DFT results

r²SCAN predicts that CaZn(SeCN)4 [P1] has a high-frequency dielectric constant ε_∞ of 3.03, a frequency of the lowest-lying optic mode at the zone centre of 20 cm-1 and a top of the phonon spectrum at Γ with the LO–TO correction applied of 2205 cm-1.

r²SCAN gives HoCuGeCl₆ [R3] a high-frequency dielectric constant ε_∞ of 3.75, a frequency of the lowest-lying optic mode at the zone centre of 52 cm-1, a top of the phonon spectrum at Γ with the LO–TO correction applied of 299 cm-1 and a mean polar phonon frequency of 91 cm-1.

r²SCAN gives Ra2PbF6 [Fmm2] a high-frequency dielectric constant ε_∞ of 2.51, a frequency of the lowest-lying optic mode at the zone centre of 54 cm-1, a top of the phonon spectrum at Γ with the LO–TO correction applied of 348 cm-1 and a mean polar phonon frequency of 121 cm-1.

r²SCAN predicts that Hg₂As₃Br [C2/c] has a high-frequency dielectric constant ε_∞ of 11.72.